According to GGA-PBE, tetragonal ordered Mg0.8Zn0.2Se in I4/m, #87 has a calculated maximum bandgap in the neighbourhood of the Fermi energy of 0.997 eV and a calculated E_gap (HOMO-LUMO) of 0.997 eV.
At the HSE06 hybrid DFT level, orthorhombic Cs2MnS2 in Ibam, #72 shows a calculated maximum bandgap in the neighbourhood of the Fermi energy of 2.992 eV, a calculated E_gap (HOMO-LUMO) of 2.992 eV and a highest spin moment of any atom of 4.413 Bohr magnetons.
According to HSE06 hybrid DFT, substitutional Se on the S site (next to 3 Bi) in monoclinic BiSb3S2Te4 in Cm, #8 (1 in 6) has a calculated maximum bandgap in the neighbourhood of the Fermi energy of 0.667 eV and a calculated E_gap (HOMO-LUMO) of 0.667 eV.
According to PBE+D3(BJ), substitutional Nb on the Mo site (next to 6 Se) in trigonal ordered MoS0.5Se1.5 in P3m1, #156 (1 in 8) has a calculated maximum bandgap in the neighbourhood of the Fermi energy of 0.486 eV and a calculated E_gap (HOMO-LUMO) of 0.000 eV.
According to GGA-PBEsol, neutral antisite Ti on the Hf sublattice in monoclinic ordered Hf0.5Ti0.5O2 in P21, #4 (24-atom cell) has a calculated maximum bandgap in the neighbourhood of the Fermi energy of 2.525 eV and a calculated E_gap (HOMO-LUMO) of 2.525 eV. In experiments on Hf0.5Ti0.5O2 (orthorhombic, Pbcn), the optical gap is 3.42 eV (film, annealed, indirect allowed transition, XPS Hf:Ti 0.38:0.62, optical absorption).
According to mBJ, N substituting for O (site 4 of 6) in InAl3O6 in Cm (8.33% N) (remark: doubtful) has a calculated maximum bandgap in the neighbourhood of the Fermi energy of 2.275 eV.
According to GGA-PBE, a neutral native Pt interstitial in rhombohedral CdPtF6 in R-3, #148 (32-atom cell) has a calculated maximum bandgap in the neighbourhood of the Fermi energy of 1.105 eV and a calculated E_gap (HOMO-LUMO) of 1.105 eV.
According to r²SCAN0, ZrHfS2Se2 in P-3m1 has a calculated maximum bandgap in the neighbourhood of the Fermi energy of 1.769 eV and a calculated E_gap (HOMO-LUMO) of 1.769 eV.